Calculated properties

Q: What does r2SCAN+rVV10 give for C36H16F10O2 (space group P-1, triclinic)?
A: The electron effective mass is 1.20 m_e.

Q: What does r²SCAN give for CrCu2S4Si (space group I-42m, tetragonal)?
A: The bulk modulus is 83 GPa.

Q: What does r²SCAN give for CoGeHPa (space group P-6m2, hexagonal)?
A: The mean Bader basin volume (Pa) is 19.4 Å³, the mean Bader basin volume (Co) is 12.8 Å³, the mean Bader basin volume (Ge) is 18.4 Å³ and the mean Bader basin volume (H) is 4.6 Å³.

Q: What does r2SCAN+rVV10 give for orthorhombic BrTl?
A: The elastic constant (C11) is 31.0 GPa, the elastic constant (C12) is 10.5 GPa, the elastic constant (C13) is 24.5 GPa, the elastic constant (C22) is 40.1 GPa, the elastic constant (C23) is 15.1 GPa and the elastic constant (C33) is 32.7 GPa.